Computed values

We ran HSE06 on rhombohedral scandium triiodide (ScI₃) in R-3 and found that its computed smallest direct gap is 3.29 eV. When BaGeTeO6 in P312 is calculated with HSE06, the computed smallest direct gap is 5.29 eV, the mass density is 5.47 g/cm³ and the energy above the convex hull of competing phases is -61 meV per atom.